Simulation summary

We ran r2SCAN+rVV10 on a gain peak (mostly the antisymmetric deformation of CH3 bonded to C; the lower in wavenumber of 2 such) in the infrared difference spectrum (after less before, reacting groups only, field normal to the surface, 20 cm-1 line width) of the step O-H* + Hf(MeCp)2Me(OMe) → O-Hf(MeCp)2Me* + MeOH on low-cristobalite SiO2(101) (single-silanol coverage: 4.9 nm⁻²) (cell area 1.6 nm²) (remark: not checked against measurements; the product may have lower forms) and found that its infrared intensity gained (per cell, as that of one line of the same height) is 5.0 km/mol.
We ran r2SCAN on tantalum nitride(11-20) surface in P-62m (ε-phase structure, 15.6 Å slab, relaxed in the 1×1 cell, cut between atomic planes 1.58 Å apart, with N outermost on one side and Ta on the other, on the side cut with Ta outermost, for the outermost N atom) (remark: may depend on the slab's thickness; r2SCAN probably overstates the clean faces' magnetism; the clean faces are a reconstruction, which may need heat to form) and found that its outward displacement from the bulk site is 1.57 Å, its lateral displacement from the bulk site is 0.27 Å, its Bader charge is -1.65 e and its shortest N-Ta distance is 2.103 Å.
We ran transition-state theory with Eckart tunneling on PBE0-D3(BJ)//ωB97X-D3(BJ) (ωB97X-V for some structures) on the homogeneous gas reaction in which WHBr4 and BH3 swap ligands to yield WH2Br3 and BH2Br (remark: not checked against measurements; a far lower saddle may exist; overstated, as the saddle lies below the reactants; another path may be far faster; strong spin-orbit coupling is left out) and found that its log10 of the rate constant in cm³ molecule⁻¹ s⁻¹ (100 °C, high-pressure limit) is -9.2, its log10 of the rate constant in cm³ molecule⁻¹ s⁻¹ (200 °C, high-pressure limit) is -9.4, its log10 of the rate constant in cm³ molecule⁻¹ s⁻¹ (300 °C, high-pressure limit) is -9.9 and its log10 of the rate constant in cm³ molecule⁻¹ s⁻¹ (400 °C, high-pressure limit) is -10.4.
When an O atom (bonded to 4 In; 2.86 Å from the defect) at an O vacancy holding two H (charge 0; as two H on metals; the missing O was bonded to 2 In and 1 Zn; nearest metals Zn at 2.0 Å, In at 2.2 Å, In at 2.5 Å, Zn at 2.7 Å and In at 3.5 Å) in amorphous indium-zinc oxide (5:1 In:Zn) is calculated with LAK on r2SCAN geometries (remark: such values missed their lab check; a learned potential made the glass; includes a lasting rearrangement of the glass), the quadrupole coupling C_Q of ¹⁷O is 4.30 MHz.
When Ti_Si-H_i in beta-silicon nitride (overall spin moment 0 μB when the defect charge is -1, 1 μB when it is -2) is calculated with r2SCAN (remark: such barriers missed their lab check, and real ones can be far lower), the classical capture barrier from the configuration-coordinate curves (electron capture at charge -1) is 0.01 eV and the Marcus capture barrier (electron capture at charge -1) is 0.00 eV.
When InMe3 adsorbed on hydroxylated α-Al2O3(1-102), with 4.1 terminal OH and 4.1 bridging OH per nm² (undissociated, 0.82 molecules/nm²) is calculated with r2SCAN+rVV10, the net Bader charge on the adsorbate is -0.02 e and the vacuum level shift on adsorption is -0.26 eV.
We ran TASK on a near-interface V_Si in the HfO2/SiO2/Si(001) gate stack (in Si, 4.4 Å from interface 1 (upper Si(001) face in contact with SiO2), site coordinated by 4 Si) (remark: one site in one model; a nearby site is lower; a lower state of another sort isn't counted; the defect moves or rebonds away from this site; the same calculation in HSE06 missed its lab check) and found that its transition level above valence band of Si (-1/-2) is 0.86 eV.
When Si–Si bond scission by HF2⁻ in water for the silicon model cluster SiF3–SiH2OH (3 extra explicit H2O, [etchant] = 1 M, associative pathway) is calculated with DLPNO-CCSD(T)/CBS//B3LYP-D4 plus ωB97M-V/SMD solvation (remark: this method missed its lab check), the Gibbs energy of the reactant complex relative to the separated reactants (25 °C) is 10.1 kJ/mol, the Gibbs energy of the first transition state relative to the separated reactants (Si-F forms, 25 °C) is 7.4 kJ/mol, the Gibbs energy of the first intermediate relative to the separated reactants (adduct, 25 °C) is -20.2 kJ/mol, the Gibbs energy of the second transition state relative to the separated reactants (Si-F forms and H transfer, 25 °C) is 9.6 kJ/mol, the Gibbs energy of the second intermediate relative to the separated reactants (adduct, 25 °C) is 1.5 kJ/mol and the Gibbs energy of the third transition state relative to the separated reactants (Si-Si breaks, 25 °C) is 31.1 kJ/mol.
We ran r2SCAN+rVV10 on antipolar orthorhombic Pbca Hf0.5Zr0.5O2 (in-plane lattice fixed to the polar phase's (011) plane at +2% biaxial strain, most stable orientation of this phase, one Hf16Zr16O64 special quasirandom structure) and found that its volume per cation site is 34.12 Å³ and its mean in-plane stress (positive if tensile) is 9.0 GPa.
We ran r2SCAN on an O atom (bonded to 1 In and 2 Ga; 2.88 Å from the defect) at an O vacancy holding one H (charge +1; as H on metal; the missing O was bonded to 1 In and 2 Ga; nearest metals Ga at 1.8 Å, In at 2.3 Å, Zn at 2.8 Å, Zn at 2.8 Å and Zn at 3.1 Å) in amorphous In-Ga-Zn oxide (In:Ga:Zn = 1:2:1) (remark: not checked against measurements; a learned potential made the glass; without the cell's charged background, about 0.2 eV higher per unit of positive charge; with the core hole its sign may differ) and found that its initial-state O 1s binding-energy shift (relative to its element's mean in the defect-free film) is -0.51 eV and its initial-state O 1s binding-energy shift (relative to the same atom without the defect) is -0.03 eV.
When aqueous PAA/HF oxidation of the Si-H bond, with Si(SiH3)2F-H as a cluster model of silicon (extra explicit H2O: 3, etchant: 1 M and preassociated, oxidation: multistep) is calculated with r2SCAN-D4/SMD//B3LYP-D4 (remark: this method missed its lab check; the change with temperature is unreliable), the log10 of the Eyring rate per bond in s⁻¹ (80 °C, 1 mol/L of preassociated etchant) is 4.4.
When an O vacancy near the amorphous-Al2O3/bixbyite-In2O3(001) interface (4.8 Å into bixbyite In2O3 from interface 2, site bonded to 4 In) is calculated with HSE06 (remark: one site in one model; shallow levels aren't counted), the stable charge with the Fermi level at the VBM of bixbyite In2O3 is 2 e and the stable charge with the Fermi level at the CBM of bixbyite In2O3 is 0.00 e.